First-principles data

Pu₃BaRb₂O₁₂ (R3̄m)
functional: r²SCAN shifted to the HSE06 gap
direct absorption onset at α = 1 μm⁻¹: 2.83 eV
calculated offset of the absorption onset above the band gap: 0.02 eV
direct absorption onset at α = 10 μm⁻¹: 2.84 eV
direct absorption coefficient at 589 nm: 0.00 per μm
ideal solar cell efficiency η (thickness L = 0.5 μm, direct absorption): 6.4 %

RbScSnBr6 (P312)
functional: r²SCAN+rVV10 shifted to the HSE06 gap
direct absorption onset at α = 1 μm⁻¹: 3.63 eV
calculated offset of the absorption onset above the band gap: 0.03 eV
direct absorption onset at α = 10 μm⁻¹: 3.63 eV
direct absorption coefficient at 589 nm: 0.00 per μm
ideal solar cell efficiency η (thickness L = 0.5 μm, direct absorption): 0.8 %

MnGe₂I₆ (P3̄1m)
functional: r²SCAN+U+rVV10 shifted to the HSE06 gap
direct absorption onset at α = 1 μm⁻¹: 3.17 eV
calculated offset of the absorption onset above the band gap: 0.14 eV
direct absorption onset at α = 10 μm⁻¹: 3.31 eV
direct absorption coefficient at 589 nm: 0.00 per μm
ideal solar cell efficiency η (thickness L = 0.5 μm, direct absorption): 3.1 %

YCa₂SbO₆ (Pc)
functional: r²SCAN shifted to the HSE06 gap
direct absorption onset at α = 1 μm⁻¹: 6.00 eV
calculated offset of the absorption onset above the band gap: 0.24 eV
direct absorption onset at α = 10 μm⁻¹: 6.40 eV
direct absorption coefficient at 589 nm: 0.00 per μm
ideal solar cell efficiency η (thickness L = 0.5 μm, direct absorption): 0.0 %

K2NiF4-type NiRb₂F₄
functional: r²SCAN+U shifted to the HSE06 gap
direct absorption onset at α = 1 μm⁻¹: 6.37 eV
calculated offset of the absorption onset above the band gap: 0.12 eV
direct absorption onset at α = 10 μm⁻¹: 6.44 eV
direct absorption coefficient at 589 nm: 0.00 per μm
ideal solar cell efficiency η (thickness L = 0.5 μm, direct absorption): 0.0 %

Sn₂KRb₂Cl₇ (C2/m)
functional: r²SCAN+rVV10 shifted to the HSE06 gap
direct absorption onset at α = 1 μm⁻¹: 3.50 eV
calculated offset of the absorption onset above the band gap: 0.06 eV
direct absorption onset at α = 10 μm⁻¹: 3.67 eV
direct absorption coefficient at 589 nm: 0.00 per μm
ideal solar cell efficiency η (thickness L = 0.5 μm, direct absorption): 1.2 %

ZnAg₂P₂S₆ (C2/c)
functional: r²SCAN+rVV10 shifted to the HSE06 gap
direct absorption onset at α = 1 μm⁻¹: 3.57 eV
calculated offset of the absorption onset above the band gap: 0.59 eV
direct absorption onset at α = 10 μm⁻¹: 3.89 eV
direct absorption coefficient at 589 nm: 0.00 per μm
ideal solar cell efficiency η (thickness L = 0.5 μm, direct absorption): 1.3 %

C₇H₆ClNO₅ (P2₁)
functional: r²SCAN+rVV10 shifted to the HSE06 gap
direct absorption onset at α = 1 μm⁻¹: 4.98 eV
calculated offset of the absorption onset above the band gap: 0.06 eV
direct absorption onset at α = 10 μm⁻¹: 5.05 eV
direct absorption coefficient at 589 nm: 0.00 per μm
ideal solar cell efficiency η (thickness L = 0.5 μm, direct absorption): 0.0 %

Mg2SBr2 (P-3m1)
functional: r²SCAN+rVV10 shifted to the HSE06 gap
direct absorption onset at α = 1 μm⁻¹: 5.25 eV
calculated offset of the absorption onset above the band gap: 0.30 eV
direct absorption onset at α = 10 μm⁻¹: 5.59 eV
direct absorption coefficient at 589 nm: 0.00 per μm
ideal solar cell efficiency η (thickness L = 0.5 μm, direct absorption): 0.0 %

CuSrCsF₆ (Imma)
functional: r²SCAN shifted to the HSE06 gap
direct absorption onset at α = 1 μm⁻¹: 3.63 eV
calculated offset of the absorption onset above the band gap: 0.03 eV
direct absorption onset at α = 10 μm⁻¹: 4.26 eV
direct absorption coefficient at 589 nm: 0.00 per μm
ideal solar cell efficiency η (thickness L = 0.5 μm, direct absorption): 0.7 %

FrK₂HoP₂O₈ (P3̄m1)
functional: r²SCAN shifted to the HSE06 gap
remark: 4f levels left out
direct absorption onset at α = 1 μm⁻¹: 7.20 eV
calculated offset of the absorption onset above the band gap: 0.61 eV
direct absorption onset at α = 10 μm⁻¹: 7.77 eV
direct absorption coefficient at 589 nm: 0.00 per μm
ideal solar cell efficiency η (thickness L = 0.5 μm, direct absorption): 0.0 %

C10H10Cl2N2O8 (P21/c)
functional: r²SCAN+rVV10 shifted to the HSE06 gap
direct absorption onset at α = 1 μm⁻¹: 3.95 eV
calculated offset of the absorption onset above the band gap: 0.06 eV
direct absorption onset at α = 10 μm⁻¹: 4.21 eV
direct absorption coefficient at 589 nm: 0.00 per μm
ideal solar cell efficiency η (thickness L = 0.5 μm, direct absorption): 0.1 %